First-principles data

compound, system, functional, remark, result
BN in the cubic F-43m structure with 1.56% of the N atoms replaced by Se (1.3×10²¹ cm⁻³), "periodically repeated neutral dopants, lattice constants fixed at the undoped r2SCAN values, no SOC", HSE06 on r2SCAN geometries, not checked against measurements, electron–dopant scattering potential (rms matrix element × cell volume) for states 1.74 Å⁻¹ apart and 0.00 eV from the band edge 54 eV Å³
"MoTe2 (2H polytype, P63/mmc) containing 5.4×10²⁰ Tc atoms per cm³ on 4.17% of its Mo lattice sites", "bulk, neutral dopants in a periodic supercell, pristine r2SCAN+rVV10 lattice constants, C2v site symmetry, SOC neglected", LAK on r2SCAN+rVV10 geometries, "not checked against measurements; another form is close in energy, and other methods may prefer it", electron–dopant scattering potential (rms matrix element × cell volume) for states 0.59 Å⁻¹ apart and 0.02 eV from the band edge 54 eV Å³